First-principles data

rev-vdW-DF2 predicts that the surface reaction CHC(CH)O_ads → CHCO_ads + CH_ads over Ru(101̄5) has a C-C distance in the transition state (breaking bond) of 1.95 Å, a magnitude of the transition state's imaginary frequency (rigid slab) of 424 cm-1, a net Bader charge on the adsorbate in the transition state of -1.18 e and a zero-point correction to the forward barrier of -0.09 eV.